| Crystal | Space group | System | Method | Oxygen–oxygen bond distance in the defect centre [angstrom] | Total magnetic moment (spin contribution) [Bohr magnetons] |
|---|---|---|---|---|---|
| alpha-quartz SiO2 | P3221 | interstitial O next to interstitial O, charge 0, C1 symmetry | r2SCAN meta-GGA | 1.206 | 2 |